Simulation summary

[PBEsol] (110) zinc-blende GaN surface, 8.0 Å slab: γ_surf = 1.9 J m⁻²